Computed values

According to HISS, HfLuSbO$_6$ in P312 has a calculated min. direct gap of 5.969 eV.